## Y2Cr2C3 [C2/m], (010) surface, 8.4 Å film
GGA-PBEsol results
electronic density of states near the Fermi level (within about 0.2 eV): 0.625 states/eV per atom

## Cu2AgNi (100) surface [I4/mmm], slab thickness = 5.6 Å
GGA-PBEsol results
surface formation energy: 1.8 J/m^2

## CmCl3 [P63/m], (10-10) surface, 19.1 Å film
BEEF-vdW results
remark: doubtful: it includes the strain energy of another functional's geometry
surface formation energy: 0.1 J/m^2

## ZrSrO3 (001) surface [C2/c], slab thickness = 11.1 Å
HLE16 results
calculated smallest valence-to-conduction band gap at the same k-point: 4.276 eV

## Co4MoNb3Si4 [Pm]
r²SCAN results
electronic density of states near the Fermi level (within about 0.4 eV): 0.525 states/eV per atom
enthalpy of mixing ΔH_mix from the Pnma end members NbCoSi and MoCoSi: -1.766 meV atom⁻¹

## Al2Ta5TiC4 [P3m1], point defect Mg_Ti, 1 out of 4
GGA-PBEsol results
energy of substitution: 2.5 eV

## Ti2Hf3C2N3 [Imm2]
HSE12 results
calculated energy gap: 0.0 eV

## Sc4PdGa3 [Pmm2], neutral Sc vacancy (next to 3 Ga and 4 Pd), 32-atom cell, from the pure elements
r2SCAN-L results
remark: doubtful: it includes the strain energy of another functional's geometry
energy of formation: 2.9 eV

## MnPd14Ga [P4/mmm], Zn substituting for Pd (site 2 of 5), 1 in 28
AM05 results
remark: doubtful
total spin moment ms of the cell: 10.47 μB

## Mo6W5Ta [Immm], neutral point defect V_W (site 1 of 3), supercell size: 24 atoms, reference: pure elements
r²SCAN results
energy of formation: 4.0 eV

## VMoS3Se [P3m1]
r2SCAN+D3(BJ) results
electronic density of states near the Fermi level (within about 0.4 eV): 0.155 states/eV per atom
near-EF spin polarization: -46.36 %
maximum spin magnetic moment on a single atom: 0.960 μB

## BiPb2ScO6 [P21/c]
GGA-PBEsol results
K0: 142 GPa